Computed values

Q: What does ωB97M-V//r2SCAN+rVV10 give for CF3C2H4SH adsorbed on OH-terminated amorphous SiO2 (4.1 OH nm⁻²) (lateral cell area: 1.45 nm²) (remark: not checked against measurements; one patch of a glass that a learned potential made; the slab has a lower form)?
A: The molecular adsorption energy (negative if bound) is -0.84 eV.